Calculated properties

Task: estimate the transition-state theory on HSE06-D3(BJ)//r2SCAN+rVV10 result for the reaction O-VOCl2* + H2O + H2O → O-VOCl(OH)* + HCl + H2O (co-reactant's ligand exchange; following O-H* + VOCl3 → O-VOCl2* + HCl; the grafted V is bonded to one O of the surface) on α-cristobalite SiO₂(101) terminated by 4.9 non-geminal single silanol groups per nm² (1.63 nm² supercell) (remark: r2SCAN+rVV10 missed its lab check on barriers; the products lie above the transition state).
Answer: log k (base 10, s⁻¹) referenced to the adsorbed state, T = 100 °C 5.1, log k (base 10, s⁻¹) referenced to the adsorbed state, T = 200 °C 6.8, log k (base 10, s⁻¹) referenced to the adsorbed state, T = 300 °C 7.9 and log k (base 10, s⁻¹) referenced to the adsorbed state, T = 400 °C 8.7